Computed values

Formula & Space group & Case & Functional & Remark & Isotropic ²⁹Si hyperfine coupling a [MHz] & Axial ²⁹Si hyperfine coupling b (A∥ = a + 2b) [MHz] \\
\hline
β-Si$_{3}$N$_{4}$ & - & point defect Cr$_{Si}$, charge -1, spin 3/2, about Cs symmetry, nucleus: Si with 4 N at 1.68 to 1.75 Å, 3.01 Å from the atom with the most spin & DD-PBE0 on HSE06 geometries & the isotropic part lacks core polarization & -5.46 & -0.70 \\
zinc-blende Si$_{0.5}$Ge$_{0.5}$ & - & point defect Ge$_{i}$, an ordered alloy, charge +1, spin 1/2, about Cs symmetry, nucleus: Si with 4 Ge at 2.40 to 2.41 Å, 4.58 Å from the atom with the most spin, mean of 2 alike & PBEsol on HSE06 geometries & this charge is never the stable one; the isotropic part lacks core polarization & -58.9 & -1.89 \\
c-Si & - & point defect Zn$_{i}$, charge +1, spin 1/2, about Td symmetry, nucleus: Si with 4 Si at 2.36 to 2.42 Å and 1 Zn at 2.76 Å, 2.76 Å from the atom with the most spin, mean of 6 alike & PBEsol on HSE06 geometries & probably depends on the cell's size; the isotropic part lacks core polarization & -25.0 & -0.66 \\
zinc-blende SiC & - & V$_{Si}$–V$_{C}$ complex, 3C polytype, charge 0, spin 1, about C3v symmetry, nucleus: Si with 4 C at 1.83 to 1.91 Å, 1.83 Å from the atom with the most spin, mean of 6 alike & hybrid DFT (HSE06) & the isotropic part lacks core polarization & 10.6 & -0.50 \\
α-quartz SiO2 & P3221 & Mg on Si's site next to interstitial H, charge 0, spin 1/2, about C1 symmetry, nucleus: Si with 4 O at 1.61 Å, 1.61 Å from the atom with the most spin & hybrid DFT (HSE06) & the isotropic part lacks core polarization & 20.4 & 0.61 \\
Si2N2O & Cmc21 & vacancy of O, charge +1, spin 1/2, about Cs symmetry, nucleus: Si with 1 O at 1.62 Å and 3 N at 1.71 to 1.75 Å, 3.0 Å from the atom with the most spin, mean of 2 alike & r²SCAN on HSE06 geometries & this charge is never the stable one; the isotropic part lacks core polarization & -8.34 & -0.97 \\
InGaZnO4 & P2/m & Si on Ga's site next to interstitial F, Ga and Zn ordered in rows, charge +1, spin 1/2, about C1 symmetry, nucleus: Si with 4 O at 1.64 to 1.68 Å, part of the defect, 4.23 Å from the atom with the most spin & r²SCAN on HSE06 geometries & a lower, rearranged state exists; the isotropic part lacks core polarization & 0.33 & -0.14 \\
HfSiO4 & I41/amd & vacancy of O next to interstitial H, charge -2, spin 1/2, about C1 symmetry, nucleus: Si with 4 O at 1.58 to 1.64 Å, 3.23 Å from the atom with the most spin & hybrid DFT (HSE06) & the isotropic part lacks core polarization & -13.9 & -1.01 \\